DFT results

Q: What does r²SCAN give for MgSc₂S₃ (magnesium scandium sulfide) in Immm?
A: The formation energy is -1.90 eV per atom.

Q: What does r²SCAN give for Na₂SrO₂ (sodium strontium oxide) in P3̄m1?
A: The formation energy is -1.99 eV per atom.

Task: estimate the r²SCAN result for Li2EuSiS4 in I-42m.
Answer: formation energy -1.56 eV per atom

Q: What does r²SCAN give for the Ca-Co-In compound Ca₂CoIn₈ in P4/mmm?
A: The formation energy is -0.29 eV per atom.

Q: What does r²SCAN give for LiSnP (lithium tin phosphide) in R3̄m?
A: The formation energy is -0.40 eV per atom.

Task: estimate the r2SCAN+rVV10 result for Mg₃CdS₄ (magnesium cadmium sulfide) in Pmn2₁.
Answer: formation energy -1.44 eV per atom

Q: What does r2SCAN+rVV10 give for LiSb₄Te₇ in Cm (nonmagnetic calculation)?
A: The formation energy is -0.18 eV per atom.

Task: estimate the r2SCAN+U result for V₃O₄F₂ in Pmn2₁.
Answer: formation energy -2.71 eV per atom

Task: estimate the HSE06 result for Na3Mg2SbS6 in C2/m.
Answer: formation energy -1.11 eV per atom

Task: estimate the r²SCAN result for wurtz-stannite CdAg₂SiS₄.
Answer: formation energy -0.58 eV per atom

Q: What does r²SCAN give for the Li-Ca-Ga compound Li₄CaGa in Imma?
A: The formation energy is -0.15 eV per atom.

Q: What does r2SCAN+rVV10 give for K₂TeSe₃ in P2₁/c?
A: The formation energy is -0.83 eV per atom.